formula  space group  case  expt.  method  remark  result
TaHf$_{2}$Se$_{3}$Te$_{3}$  Cm  neutral tellurium vacancy (VTe) (next to 2 Hf and 1 Ta), vs. pure elements, 27 atoms/cell  -  PET-OMat-S (machine-learned potential)  doubtful: it includes the strain energy of another functional's geometry  formation energy 2.23 eV
Ti$_{2}$Hf$_{2}$S$_{5}$Se$_{3}$  P3m1  lutetium at the hafnium position (LuHf) (site 1 of 2), 1 out of 8  -  rVV10  -  density of states within about 0.4 eV of the Fermi level 0.267 states/eV per atom
IrV$_{9}$(100)  C2/m  slab thickness = 12.0 Å  -  HSE06 hybrid DFT  -  work function 3.78 eV
Al$_{2}$Ni$_{2}$PtRu(110)  P4mm  slab thickness = 5.9 Å  -  r2SCAN meta-GGA  -  surface energy 2.02 J/m2
FeVTi$_{2}$  P4/mmm  tantalum at the vanadium position (Ta$_{V}$), 1 out of 8  -  r2SCAN meta-GGA  -  substitution energy -0.02 eV
Ga$_{4}$P$_{2}$AsSb  Pm  neutral gallium-on-phosphorus antisite defect (GaP) (site 1 of 2), vs. pure elements, 32 atoms/cell  -  PET-OMat-S (machine-learned potential)  -  formation energy 1.59 eV
Zn$_{2}$CdS$_{3}$(10$\bar{1}$0)  P31m  slab thickness = 17.5 Å  -  SG4  -  calculated band gap 1.88 eV
Al$_{7}$GaAs$_{8}$  Amm2  mercury at the aluminum position (HgAl) (site 4 of 4), 1 out of 21  -  r2SCAN meta-GGA  doubtful  substitution energy 2.30 eV
Ga2Al4P3As3  P3m1  Mg substituting for Al (site 4 of 4), 1 in 16  -  HSE06 hybrid DFT  -  calculated widest gap near the Fermi level 1.878 eV; calculated gap between filled and empty levels 0.000 eV
WSr$_{3}$O$_{6}$  P2$_{1}$/c  magnesium at the strontium position (MgSr) (8-fold site), 8.33% Mg-doped  -  DD-RSH-CAM  -  calculated widest gap near the Fermi level 6.110 eV; calculated gap between filled and empty levels 6.110 eV
SnGeIn$_{4}$Te$_{8}$  C2/m  sheet, 2L  -  HISS  doubtful: the cells may differ in a second way, such as a distortion that only some of them made, so their differences needn't come from the stated change  calculated band gap 0.47 eV
Ga$_{2}$Pd$_{9}$Ta  P4/mmm  -  -  DFT (PBEsol)  -  density of states within about 0.4 eV of the Fermi level 0.491 states/eV per atom
Al$_{4}$PAsSb$_{2}$  Amm2  -  -  DFT (PBEsol)  -  formation energy -0.25 eV/atom
Ga8Se3S5  P1  neutral S vacancy (site 2 of 5), 32-atom cell  -  GW (G0W0 from r²SCAN)  -  calculated widest gap near the Fermi level 1.156 eV; calculated gap between filled and empty levels 1.156 eV
ferroelectric NbLiO$_{3}$  -  nickel at the lithium position (NiLi), 1 out of 8  undoped NbLiO3 (R3c): optical gap 3.8 eV (single crystal, approximate, absorption edge at 330 nm)  DFT-LDA  -  calculated widest gap near the Fermi level 0.874 eV; calculated gap between filled and empty levels 0.000 eV
IrCuGeS$_{4}$  Imma  neutral interstitial hydrogen (H$_{i}$), 28-atom supercell  -  HSE06 hybrid DFT  -  calculated widest gap near the Fermi level 0.926 eV; calculated gap between filled and empty levels 0.000 eV
AlRhIrW  I4/mmm  -  -  r2SCAN meta-GGA  -  volume 14.0 Å³/atom
CrKO$_{2}$  P6$_{3}$/mmc  neutral chromium vacancy (VCr), 32-atom supercell  -  HSE12  not the ground state  calculated gap between filled and empty levels 0.927 eV; net spin moment of the cell 18 μB; largest spin moment on one atom 2.662 μB
In$_{2}$SbSe(110)  P4/mmm  slab thickness = 5.9 Å  -  HSE06 hybrid DFT  -  density of states within about 0.2 eV of the Fermi level 0.258 states/eV per atom
Co$_{4}$IrTi  F$\bar{4}$3m  -  -  DFT (PBEsol)  -  density of states within about 0.4 eV of the Fermi level 1.273 states/eV per atom; spin polarisation near the Fermi level -51.57 %; largest spin moment on one atom 1.446 μB
In$_{3}$Ni  P4$_{2}$/mnm  -  -  DFT (PBEsol)  -  lattice constant a 6.763 Å; lattice constant c 7.227 Å; density 8.100 g/cm³; mean distance to the nearest neighbour 2.609 Å; shortest distance between two atoms 2.583 Å
HP2-SiS$_{2}$  -  rhenium at the silicon position (ReSi) (site 3 of 3), 1 out of 12  -  r²SCAN+D3(BJ)  -  calculated gap between filled and empty levels 0.791 eV
In$_{2}$PAs  P3m1  neutral phosphorus vacancy (VP) (site 3 of 4), vs. pure elements, 48 atoms/cell  -  DFT (PBEsol)  doubtful  formation energy 2.39 eV
ZrAuGe2  C2/m  Cd substituting for Au, 1 in 8  -  r2SCAN meta-GGA  -  substitution energy -0.05 eV